{"compound": "Sc4GaBiO", "space_group": "Cmcm", "method": "DFT-r2SCAN", "average Bader volume of Sc [Å^3]": 12.7, "average Bader volume of Ga [Å^3]": 35.6, "average Bader volume of Bi [Å^3]": 39.9, "average Bader volume of O [Å^3]": 12.4}
{"compound": "LaCo3", "space_group": "R-3m", "method": "DFT-r2SCAN", "bulk resistivity times mean free path along the axis where the product is largest [×10⁻¹⁶ Ω m²]": 41.7}
{"compound": "Sc6WTe2", "space_group": "P-62m", "method": "DFT-r2SCAN", "DOS(EF) (with SOC) [per eV per atom]": 0.81}
{"compound": "CrMnRh2", "space_group": "P4/mmm", "method": "DFT-r2SCAN", "shear modulus [GPa]": 95.5, "elastic modulus (E) [GPa]": 242, "Poisson coefficient": 0.27, "mass density [g/cm3]": 9.53, "incompressibility K [GPa]": 172, "Ranganathan–Ostoja-Starzewski anisotropy index": 1.2}